Simulation summary

B2 RuAl(110) surface (Pm-3m, no. 221), 8.5 Å film | PBEsol | workfunction: 4.79 eV